Simulation summary

Q: What does TASK give for an N vacancy with added O near the interface of SiO2 on Si3N4 (1.8 Å into the amorphous Si3N4 from interface 1) (remark: one site in one model; a metastable level in HSE06; the same calculation in HSE06 missed its lab check)?
A: The transition level above valence band of amorphous Si3N4 (+1/0) is 2.09 eV and the transition level above valence band of amorphous Si3N4 (0/-1) is 1.99 eV.